First-principles data

Calculations on BKS₂ (#167) with r²SCAN yield a magnetic moment per atom of 0.00 μB per atom.
With Ziman's formula (on r²SCAN's electron-phonon coupling, with PBEsol's spin-orbit correction), we obtain for As₃Hf₂Si (#115) a phonon-limited TCR at 300 K (r2SCAN, including any SOC correction) of 0.367 % per K.